DFT results

[r2SCAN] LiTiRhPb (F-43m, No. 216): cell parameter a = 6.356 Å, calculated density = 9.438 g/cm³, mean nearest-neighbour distance = 2.752 Å, minimum first-shell distance around Li = 2.752 Å, distance from Li to its farthest first-shell neighbor = 2.752 Å
[HSE06] ordered Sn0.25Si0.75 (P-4m2, No. 115), ε = +3% along [100], all other strain components zero: theoretical energy gap = 0.76 eV
[PBEsol] KNa2Au3P2 (R-3m, No. 166), applied [1-100]–[0001] shear of +1.5%: ΔE vs. the undeformed cell = 0.263 meV per atom, shear stress = 0.248 GPa
[r2SCAN+rVV10] ZrMoSi2 (Pmc21): volume per atom = 15.7 A^3/atom